Within DFT (PBEsol), tetragonal CuAl2AsS2 (I-4m2, no. 119) is found to have a lowest optical phonon at the zone centre (negative if imaginary) of 75.34 cm⁻¹.